Simulation summary

compound & symmetry & theory & result \\
\hline
C$_{15}$H$_{11}$NO$_{2}$ & P$\bar{1}$ & r²SCAN+rVV10 & hole mass (at 14° from [01−1]) 3.5 m_e; hole mass (at 3° from [011]) 21 m_e \\
Ba$_{2}$EuNbO$_{6}$ & C2/c & r²SCAN & elastic constant (C44) 29.2 GPa; elastic constant (C55) 71.2 GPa; elastic constant (C66) 31.8 GPa; elastic constant (C15) 1.8 GPa; elastic constant (C25) 10.9 GPa; elastic constant (C35) 9.3 GPa \\